Calculated properties

* monoclinic HfO2 [P21/c], Ta on Hf's site, charge -1, spin 1, about C1 symmetry: DD-PBE0 on HSE06 geometries spin population summed over all Hf atoms 0.20 electrons, spin population summed over all O atoms 0.54 electrons, spin population summed over all Ta atoms 1.26 electrons